* monoclinic ZnPdAg3 (space group Cm, No. 8): PET-MAD-S 1.6 (machine-learned potential) bulk modulus K 100 GPa
* CuAgSi4Sb6 (space group Cm): SevenNet-0 (machine-learned potential) bulk modulus K 52 GPa
* tetragonal Hf2ZrCo3 (space group P4/mmm, No. 123): MACE-MPA-0 (machine-learned potential) bulk modulus K 136 GPa
* tetragonal BeCdGe2As4 (space group I-42m, No. 121): PET-MAD-S 1.6 (machine-learned potential) bulk modulus K 65 GPa
* Rh7Cd (space group Fm-3m): PET-OMat-S (machine-learned potential) bulk modulus K 209 GPa
* monoclinic TaPt5 (space group C2/m, No. 12): PET-OMat-S (machine-learned potential) bulk modulus K 247 GPa
* hexagonal Y3IrCuNiAl3 (space group P-62c, No. 190): SevenNet-0 (machine-learned potential) bulk modulus K 94 GPa
* Fe6C3N2 (space group R-3m): MACE-MPA-0 (machine-learned potential) (remark: doubtful: it relaxed to a cell whose proportions differ from the given one's by over 8%) bulk modulus K 156 GPa